Simulation summary

When the Ca-Pd-Zn-Cd compound Ca4Pd4ZnCd (C2/m, no. 12) is calculated with PBEsol, the lowest optical phonon at the zone centre (negative if imaginary) is 62.29 cm⁻¹.
When CoGe2 (cobalt digermanide) (P-62m, no. 189) is calculated with PBEsol, the net magnetic moment is 0.12 μB per atom.
When potassium copper chloride (KCuCl2) (R-3m, no. 166) ((0001)-plane biaxial strain: +2%) is calculated with r2SCAN (remark: without LO-TO splitting), the highest zone-center phonon frequency is 411 cm⁻¹.
When B7N4P3 (I-4m2) is calculated with AM05, the computed smallest direct gap is 0.591 eV.